IrTm₇S₅ [Cmc2₁] by DFT (r2SCAN) (remark: 4f moments left out) -> net spin moment 0.00 μB/atom
InSiTe₃ [R-3] by HSE06+D3 -> net spin moment 0.00 μB/atom